formula  symmetry  case  method  remark  result
intermetallic La2SmAg  I4/mmm  -  DFT (PBEsol)  not the ground state  magnetic moment 1.60 μB/atom
ordered Ba0.5Sr0.5O2  C2/m  P = 12 GPa  TASK  -  electron effective mass 0.55 m_e
TeO2  Fdd2  -  r2SCAN meta-GGA  doubtful: it relaxed to a cell whose proportions differ from the given one's by over 8%  hole mass (harmonic mean over directions) 1.680 m_e
intermetallic MgScRhPt  P-42m  -  MACE-MPA-0 (machine-learned potential)  -  formation energy -0.95 eV/atom
titanium tantalum germanide (TiTa2Ge2)  P4/mbm  -  PET-OMAD-S (machine-learned potential)  -  formation energy -0.50 eV/atom
intermetallic VRuFePt  Pmmm  -  DFT (PBEsol)  doubtful  formation energy -0.29 eV/atom
GeSi3O8  P2/m  -  PET-OMat-S (machine-learned potential)  -  volume 8.5 Å³/atom
magnesium metagermanate ilmenite  -  -1.5% strain along [1-100], no Poisson relaxation  HSE06 hybrid DFT  -  electron effective mass 0.35 m_e